Simulation summary

r2SCAN ΔSCF on r2SCAN+rVV10 geometries run on clean (100)-oriented TiN surface, C atom (bonded to 3 H and C; one of 2 alike) of intact adsorbed iPrOH, adsorbed at a surface density of 0.86 × 10¹⁴ per cm² (remark: not checked against measurements; the hole is probably overscreened in this small cell) finished: core-level C 1s binding-energy shift (relative to C bonded to 3 H and C in gaseous iPrOH, a mean over 2 such atoms, after adding the adsorbate-free surface's work function) = -1.51 eV, final-state (screening) part of the C 1s shift (relative to C bonded to 3 H and C in gaseous iPrOH, a mean over 2 such atoms, after adding the adsorbate-free surface's work function) = -1.96 eV
LAK on r2SCAN geometries run on amorphous ternary oxide containing indium and gallium in a mole ratio of 2 to 1, Ga atom (bonded to 4 O; 3.25 Å from the defect) at an O vacancy holding two H (charge +2; as one H on metal and a hydroxyl; the missing O was bonded to 2 In and 2 Ga; nearest metals Ga at 1.8 Å, Ga at 1.9 Å, In at 2.7 Å, In at 3.2 Å and Ga at 3.5 Å) (remark: such values missed their lab check; a learned potential made the glass; includes a lasting rearrangement of the glass) finished: ⁷¹Ga quadrupole coupling C_Q (eQV_zz/h) = 18.6 MHz
r2SCAN run on beta-Si3N4, Si-site P paired with Si-site P (P_Si–P_Si), spin magnetic moments of 0 and 1 μB in charge states +2 and +1, respectively (remark: one charge is never the lowest (negative U); the pair isn't bound at some charges; such values missed their lab check) finished: lattice relaxation energy in charge state +2, starting from the relaxed structure of charge state +1 = 1.98 eV, Huang–Rhys factor in charge state +2, starting from the geometry of charge state +1 = 30, effective phonon energy ħΩ in charge state +2, along the +2/+1 configuration coordinate = 61 meV, lattice relaxation energy in charge state +1, starting from the relaxed structure of charge state +2 = 1.08 eV, Huang–Rhys factor in charge state +1, starting from the geometry of charge state +2 = 20, effective phonon energy ħΩ in charge state +1, along the +2/+1 configuration coordinate = 47 meV
PBEsol on r2SCAN+rVV10 geometries run on a free-standing (001) film of 6 cation layers cut from monoclinic (P21/c) ZrO2, 2×1 cell, bare, doped with 1 Y for Zr and 1 interstitial H per 54 Å² cell, dopants in the outermost cation layer (remark: not checked against measurements) finished: E_sol relative to bixbyite Y2O3 and H2O (taken up) and monoclinic ZrO2 (given off) = -1.324 eV per Y, E_vac offset change vs. undoped film (dopant-side face − far face) = -1.19 eV
PBEsol run on H/Si(100)-(2×1) at 1 ML coverage (one H on each dimerized Si), band of the antisymmetric deformation of CH3 bonded to Si (6 modes per cell) at the reacting site after the step Si-H* + SiMe3(NMe2) → Si-SiMe3* + HNMe2, in-plane cell area of 1.2 nm² (remark: not checked against measurements; the product may have lower forms) finished: integrated IR absorption intensity per cell, polarised along the surface normal = 7.5 km/mol
r2SCAN run on monoclinic HfO2 in P21/c, Si on Hf's site next to W on Hf's site, charge +2 (remark: such values missed their lab check) finished: initial-state ΔBE(O 1s) vs. defect-free crystal (single atom at r = 2.8 Å from defect center) = 0.66 eV, initial-state ΔBE(O 1s) vs. defect-free crystal (single atom at r = 3.1 Å from defect center) = 1.09 eV, initial-state ΔBE(O 1s) vs. defect-free crystal (single atom at r = 3.3 Å from defect center) = -0.17 eV, initial-state ΔBE(O 1s) vs. defect-free crystal (single atom at r = 3.5 Å from defect center) = 0.90 eV, initial-state ΔBE(O 1s) vs. defect-free crystal (single atom at r = 3.6 Å from defect center) = 0.51 eV, initial-state ΔBE(O 1s) vs. defect-free crystal (single atom at r = 3.7 Å from defect center) = 1.23 eV
harmonic transition-state theory on optB88-vdW//rev-vdW-DF2 run on HCOOH* → COOH* + H* on Ru(10-15) precovered with 8.9 CO/nm², in-plane cell area 1.35 nm² (remark: the same calculation in rev-vdW-DF2 missed its lab check on clean surfaces' barriers; the barrier may be too high, as the path starts above the reactants' lowest state; the layer rearranges into a higher form than its reference, and a lower one may exist; the search may have missed a lower arrangement of the layer; any barrier to entering the layer is left out) finished: log10 γ (reaction probability per gas-phase collision with the surface, no blocking by the layer, 300 °C) = -1.6
optB88-vdW//rev-vdW-DF2 run on the reaction (CH3)3CNH2* → CH3C(CH2)(CH3)NH2* + H* on Mo(110) precovered with 10.7 CO per nm², 1.12 nm² cell (remark: the same calculation in rev-vdW-DF2 missed its lab check on clean surfaces' barriers; it binds differently on the clean surface) finished: transition-state destabilization relative to the clean surface, both energies referenced to the gas (positive = less stable) = 1.18 eV
HISS + one-dimensional multiphonon theory with HSE06 coupling run on 4H-SiC in P63mc, P on Si's site next to a vacancy of C, on the quasi-cubic site of C and the quasi-cubic site of Si, net spin 0 μB at charge +1 and 1 μB at charge 0, in a metastable form at charge +1 (remark: the carrier changes its orbital on the way; from an extrapolated curve; other routes probably dominate; such values missed their lab check badly, and real capture can be far faster) finished: direct multiphonon electron capture cross-section at 300 K, charge state +1 = 1.4e-17 cm²
rev-vdW-DF2 run on the reaction Rh(CH2CHCHCH2)(Cp)* → Rh(CH2CHCCH2)(Cp)* + H* on Rh(111) precovered with 1.9 (Cp) per nm², 1.57 nm² cell (remark: this method missed its lab check on clean surfaces' barriers; an adsorbate's ring lies on the surface, and has nearly left its metal; an adsorbed state may be short-lived; DFT didn't follow the whole path) finished: activation energy from the adsorbed reactant = 0.72 eV
r2SCAN run on hexagonal Re in P6_3/mmc, Nb substitutional (Nb_Re) (remark: not checked against measurements) finished: solution energy of Nb relative to bulk Nb = 0.67 eV
optB86b-vdW on r2SCAN geometries run on cubic OsAl in Pm-3m, Al-site Mo (Mo_Al), chemical potentials bounded by the elemental phases or spontaneous vacancy formation, competing compounds not considered (remark: not checked against measurements) finished: solution energy of Mo under Os-rich conditions, relative to bulk Mo = -0.24 eV, solution energy of Mo under Al-rich conditions, relative to bulk Mo = 0.50 eV
r2SCAN run on near-interface Ge dangling bond (back bonds: 2 Ge, 1 O) in Al2O3 on Ge(001), 0.3 Å into the Ge from interface 2, the lower (001) face of Ge against Al2O3, total charge 0, reaction: Ge-H + H′2 → Ge-H′ + HH′ (remark: one path at one site in one model; more than one step, with one saddle converged; not checked against measurements) finished: ETS − [E(neutral passivated site) + E(H2, gas)] = 1.97 eV
r2SCAN+rVV10 run on O-covered InP(110) at a coverage of 2.0 O atoms/nm², starting from the clean surface, surface area of 1.47 nm² per cell (remark: a rebuilt layer, which a real surface needn't reach) finished: mean Bader charge before modification of surface In bonded to 2 O of the added atoms = 0.87 e, mean Bader charge of surface In bonded to 2 added O, after modification = 1.34 e, pre-modification average In–P back-bond distance (bonds that remain unbroken) at surface In sites that bind 2 added O = 2.514 Å, mean In–P back-bond length after modification, intact back bonds of surface In bonded to 2 added O = 2.559 Å
RPBE on r2SCAN geometries run on cubic W in Pm-3n, interstitial Rh diffusion (remark: the same calculation in r2SCAN missed its lab check) finished: highest transition-state energy, with the substitutional dopant as the zero of energy = 6.84 eV
r2SCAN run on amorphous ternary oxide containing indium and gallium in a mole ratio of 1 to 5, In atom (with a share of the trapped electrons; neighbours O at 2.15, 2.17, 2.19 and 2.44 Å; H at 1.89 Å; nearest metal Ga at 2.66 Å; 1.74 Å from the defect) at an O vacancy holding one H (charge -1; as H on metal; the missing O was bonded to 1 In and 2 Ga; nearest metals Ga at 1.6 Å, In at 1.7 Å, Ga at 2.2 Å, Ga at 3.3 Å and In at 3.4 Å) (remark: not checked against measurements; a learned potential made the glass; metals trap two of the electrons, and in HSE06 such forms are almost never as stable as charge +1; includes a lasting rearrangement of the glass; without the cell's charged background, about 0.2 eV higher per unit of positive charge; with the core hole its sign may differ) finished: ΔEB(In 1s, initial state) with respect to the pristine-film In average = -0.05 eV, initial-state chemical shift of the In 1s XPS binding energy from the same atom's defect-free value = -0.11 eV
LAK on r2SCAN geometries run on amorphous ternary oxide containing indium and zinc in a mole ratio of 1 to 2, O atom (bonded to 1 In and 3 Zn; 3.26 Å from the defect) at an O vacancy (charge 0; the missing O was bonded to 4 Zn; nearest metals Zn at 1.4 Å, Zn at 1.6 Å, Zn at 1.7 Å, Zn at 2.3 Å and Zn at 3.1 Å) (remark: such values missed their lab check; a learned potential made the glass) finished: C_Q (e²qQ/h) of ¹⁷O = 3.06 MHz
G₀W₀@r2SCAN + r2SCAN relaxation energies run on ferroelectric LiNbO3 in R3c, Au at an interstitial site (Au_i) (remark: a lower state may be missing; spin-orbit coupling matters here, and is left out; less sure for a partly filled d or f shell; the host's gap is unsure; the guest may have taken a host atom's site; not converged with the cell's size; not checked against measurements) finished: ε(+/3+) − Ev = 2.33 eV
transition-state theory on rev-vdW-DF2//r2SCAN+rVV10 run on clean InN(000-1)-(2×2) with In adatoms, reaction N2H4(g) → NH2* + NH2* (dissociative adsorption; NH2 goes to the In adatom and NH2 to the N rest atom) at an adatom and the nearest rest atom (bare In and bare N), A = 1.30 nm² per surface cell (remark: r2SCAN+rVV10 missed its lab check on barriers) finished: log10(rate/s⁻¹) per free site from the gas at 1 Torr, 400 °C = 3.1, log10(rate/s⁻¹) per free site from the gas at 1 Torr, 550 °C = 3.1, log10(rate/s⁻¹) per free site from the gas at 1 Torr, 700 °C = 3.1, log10(k/s⁻¹) from the adsorbed state at 400 °C = 5.2, log10(k/s⁻¹) from the adsorbed state at 550 °C = 6.8, log10(k/s⁻¹) from the adsorbed state at 700 °C = 7.9
transition-state theory with Eckart tunneling on ωB97M-V//ωB97X-D3(BJ) run on homogeneous gas reaction in which MoO(CH3)Cl3 and Al(CH3)3 swap ligands to yield MoO(CH3)2Cl2 and Al(CH3)2Cl (remark: not checked against measurements; overstated, as the saddle lies below the reactants) finished: high-pressure-limit log₁₀(reaction efficiency per collision) at 100 °C = -3.4, high-pressure-limit log₁₀(reaction efficiency per collision) at 200 °C = -4.1, high-pressure-limit log₁₀(reaction efficiency per collision) at 300 °C = -4.5, high-pressure-limit log₁₀(reaction efficiency per collision) at 400 °C = -4.8
r2SCAN+rVV10//rev-vdW-DF2 run on AlCl adsorbed on Al/Rh-terminated RhAl(110) precovered with 4.9 AlCl per nm², 1.01 nm² cell (remark: the same calculation in rev-vdW-DF2 missed its lab check on clean surfaces) finished: Ead (negative = bound) = -3.48 eV, E_ads − E_ads(clean surface), positive if weaker = 0.09 eV
r2SCAN ΔSCF on r2SCAN+rVV10 geometries run on bare (100)-oriented germanium surface with asymmetric dimers in a primitive (2×2) pattern, N atom (bonded to 2 C and Zr, and to Ge of the surface; one of 2 alike) of intact adsorbed ZrCp(NMe2)3, adsorbed at a surface density of 0.78 × 10¹⁴ per cm² (remark: its lab check passed, but had no case like this) finished: N 1s binding energy (referenced to the vacuum level of the adsorbate-free surface, calibrated to one measured line) = 404.15 eV
RPBE//rev-vdW-DF2 run on decomposition of SiHCH3* into SiCH3* and H* over the Mo/Si-terminated (110) facet of MoSi2 in its tetragonal phase (remark: not checked against measurements) finished: reaction energy relative to isolated adsorbed species, without coadsorbate interactions = 0.14 eV
r2SCAN+rVV10 run on uncovered Cu(100) surface, reaction N2H4 → NH2* + NH2* (dissociative adsorption), A = 1.01 nm² per surface cell finished: R(N-N) in the transition-state geometry, bond broken = 1.97 Å, lower bound on the imaginary frequency of the transition state = 539 cm⁻¹
r2SCAN+rVV10 run on amorphous InGaZnO4 with a surface OH density of 6.9 nm⁻², band of the skeletal bend at Al bonded to four O (mixed with the Ga-O stretch of O bonded to Al, Ga and Zn; the higher in wavenumber of 2 such; one mode per cell) at the reacting site after the step O-AlMe(OiPr)* + H2O → O-Al(OH)(OiPr)* + CH4 (earlier: AlMe2(OiPr) monomer binds at O-H and loses Me as CH4), in-plane cell area of 1.2 nm² (remark: one small patch, and a learned potential made the glass; the product may have lower forms; less sure, as it couples to atoms that were held) finished: assigned motion's contribution to the vibrational band = 25 %
ωB97M-V//ωB97X-D3(BJ) run on gas-phase reaction BBr2NH2 + NH3 → BBr(NH2)2 + HBr finished: enthalpy of reaction at 298 K = -29.3 kJ mol⁻¹, reaction free energy ΔG at 100 °C and 1 bar = -27.8 kJ mol⁻¹, reaction free energy ΔG at 200 °C and 1 bar = -27.7 kJ mol⁻¹, reaction free energy ΔG at 300 °C and 1 bar = -27.7 kJ mol⁻¹, reaction free energy ΔG at 400 °C and 1 bar = -27.9 kJ mol⁻¹
RPBE + defect scattering theory run on hexagonal Zr4Al3 in P6/mmm, single additional Zr atom, kick-out configuration on an Al site (remark: not checked against measurements; less reliable, as a host atom has left its site) finished: Δρ0,avg/c in the dilute limit = 89.9 μΩ cm per at.%
r2SCAN run on amorphous ternary oxide containing indium and gallium in a mole ratio of 1 to 2, Ga atom (bonded to 4 O; 3.76 Å from the defect) at an O vacancy (charge +2; the missing O was bonded to 2 In and 1 Ga; nearest metals In at 2.1 Å, Ga at 2.2 Å, In at 2.5 Å, In at 2.9 Å and In at 3.1 Å) (remark: not checked against measurements; a learned potential made the glass; includes a lasting rearrangement of the glass; without the cell's charged background, about 0.2 eV higher per unit of positive charge; with the core hole its sign may differ) finished: ΔEB(Ga 1s, initial state) with respect to the pristine-film Ga average = 0.15 eV, initial-state chemical shift of the Ga 1s XPS binding energy from the same atom's defect-free value = -0.03 eV
HISS run on hexagonal La2O3, O-site N (N_O), spin magnetic moments of 0 and 1 μB in charge states +5 and +4, respectively (remark: an unsure charge correction; such values missed their lab check) finished: PL band width W(0 K) for electron capture by the +5 state = 0.55 eV
LAK on r2SCAN geometries run on amorphous multicomponent oxide with In, Ga and Zn cations in a mole ratio of 3:1:1, In atom (with a share of the trapped electrons; neighbours O at 2.11, 2.27 and 2.28 Å; nearest metal In at 2.94 Å; 2.64 Å from the defect) at an O vacancy holding one H (charge -1; as H on metal; the missing O was bonded to 2 In and 2 Zn; nearest metals Zn at 1.7 Å, In at 2.2 Å, Zn at 2.3 Å, In at 2.6 Å and Zn at 3.7 Å) (remark: such values missed their lab check, which had only other elements; a learned potential made the glass; it may ionize in a larger cell; metals trap two of the electrons, and in HSE06 such forms are almost never as stable as charge +1; the sign means little, as η is near 1) finished: ¹¹⁵In quadrupolar coupling constant C_Q = 246 MHz, electric-field-gradient (EFG) asymmetry η = 0.96
HSE06 ΔSCF on r2SCAN geometries run on amorphous ternary oxide containing indium and gallium in a mole ratio of 3 to 1, O atom (neighbours Ga at 2.02 Å (which has 5 O), In at 2.19 Å (5 O), In at 2.30 Å (6 O), In at 2.37 Å (6 O)), no defects, quench #6 (remark: not checked against measurements; a learned potential made the glass) finished: O 1s core-level binding energy shift relative to the O average in the defect-free film = 0.20 eV
LC-ωPBE-D3(BJ)/SMD//B3LYP-D4 run on aqueous cleavage of the Ti-N bond of Ti(OOH)(OH)2-NHTi(OH)3 (a cluster model of titanium nitride in peroxide) by HCl, pathway with the new ligand coordinating to the metal first, 3 additional explicit waters, preformed etchant complex at 1 mol/L (remark: this method missed its lab check; the change with temperature is unreliable; rough, as its top isn't a saddle; the metal has fewer neighbors than in many solids, so may react far more easily than its film; the metal may hold too few waters; ωB97M-V's barriers on metals are below measured ones; forms with a further bridge, which can be much lower, were left out) finished: lg(k/s⁻¹) per bond from Eyring theory at 80 °C and c(preassociated etchant) = 1 mol/L = 3.9